Q: What does MACE-MPA-0 (machine-learned potential) give for the (11-20) surface of ScPtNiGa in P-6m2 (8.3 Å film)?
A: The surface energy γ is 1.37 J/m^2.

Task: estimate the r2SCAN meta-GGA result for MgPt12Ga3 in P4/mmm.
Answer: density of states within about 0.4 eV of the Fermi energy 0.606 states/eV per atom

Q: What does DFT (PBEsol) give for a neutral Te monovacancy (site 3 of 3) in CdBa2Te3 in Pnma, #62 (48-atom cell, μi = μi(pure element))?
A: The energy of formation is 2.14 eV.

Q: What does HSEsol give for a film with its surfaces parallel to the (11-20) planes of Zn2HgS3 (thickness ≈ 8 Å, indices referred to the ordered cell, Te substituted for the outermost S)?
A: The VBM depth below vacuum is 6.20 eV.

Task: estimate the HSE06 hybrid DFT result for a (010) slab of Sn2AuNi in Pmmn, #59 (t_film = 9.0 Å).
Answer: calculated E_gap 0.00 eV

Q: What does BLYP give for a film with its surfaces parallel to the (10-11) planes of SnFe3Ge (~8 Å thick, indexed on the ordered crystal's axes)?
A: The electron work function is 4.01 eV.

Task: estimate the HSE06 hybrid DFT result for O-site F in RuSrTeO6 in P312, #149 (1/18 substitution).
Answer: lattice constant a 5.261 Å, c-axis length 5.371 Å, avg. dopant–NN distance (2 neighbors) 2.198 Å and volume change per atom 1.282 %

Q: What does DFT (PBEsol) give for ordered ZnSi0.25Ge0.75O3 in P-1, #2?
A: The harmonic average of the effective mass of holes over crystal directions is 2.794 m₀, the isotropic shear modulus μ (Hill approximation) is 114.5 GPa, the E_VRH is 294.2 GPa, the maximum zone-centre vibrational frequency of the computational cell is 745.6 cm^-1, the mixing energy relative to ZnGeO3 and ZnSiO3 in the Pnma structure is 5.066 meV/atom and the Hill-averaged Poisson ratio is 0.284.